crystal  symmetry  functional  volume-normalized absorption cross section of a small nanosphere in water (400–700 nm) [μm²/μm³]  volume-normalized absorption cross section of a small nanosphere in water (700–1350 nm) [μm²/μm³]
RuRhZnSb  F-43m  r2SCAN  15  5.7